Calculated properties

SCAN+rVV10 run on AlAs8In7 (space group Pmm2, no. 25), neutral antisite arsenic on the indium sublattice (As_In) (site 3 of 5), relative to the pure elements, supercell of 32 atoms (remark: doubtful: it includes the strain energy of another functional's geometry) finished: defect formation energy = 1.86 eV
r2SCAN run on Pt2Te3 (space group R-3m, no. 166), nickel substitutional on platinum (Ni_Pt) (next to 6 Te), substituted fraction x = 1/16 finished: electronic density of states near the Fermi level (within about 0.4 eV) = 0.341 states/eV per atom
PBEsol run on Sn4Ge11Si (space group P3m1), neutral Sn vacancy (site 2 of 4), 48-atom cell finished: electronic density of states near the Fermi level (within about 0.4 eV) = 0.165 states/eV per atom
r2SCAN run on TaPt4 (space group I4/m), (101) surface, 13.3 Å film finished: electronic density of states near the Fermi level (within about 0.2 eV) = 0.748 states/eV per atom
OFR2 run on AgAu2CoIn (space group P3m1, no. 156), palladium substitutional on cobalt (Pd_Co), substituted fraction x = 1/6 finished: electronic density of states near the Fermi level (within about 0.4 eV) = 0.569 states/eV per atom, spin polarisation in the vicinity of the Fermi level = -39.17 %, total magnetization of the cell = 8.01 Bohr magnetons, maximum spin magnetic moment on a single atom = 1.732 Bohr magnetons
PBEsol run on RuPt5Pd4 (space group P4/mmm), (110) surface, 7.7 Å film (remark: doubtful) finished: electronic density of states near the Fermi level (within about 0.2 eV) = 1.642 states/eV per atom
r2SCAN run on ZrNbN (space group P4/nmm) finished: mean atomic volume = 14.5 Å3/atom
PBEsol run on In7P2Sb5 (space group Cm, no. 8), neutral missing phosphorus atom (v_P) (site 2 of 2), relative to the pure elements, supercell of 42 atoms finished: defect formation energy = 1.77 eV